According to HSE06+D3, PNO2F6 [C2/m] (-1% biaxial strain in the (001) plane) has an average volume per atom of 12.0 Å3/atom.

At the DFT-PBEsol level, Hf₂LiN₃ [P-3m1, no. 164] shows an elastic stiffness constant C13 of 40.31 GPa, an elastic stiffness constant C33 of 199.9 GPa, an elastic stiffness constant C44 of 50.44 GPa, a νH of 0.242, a polycrystalline longitudinal elastic wave velocity vl of 5.226 km/s and an aggregate shear-wave velocity VS of 3.048 km/s.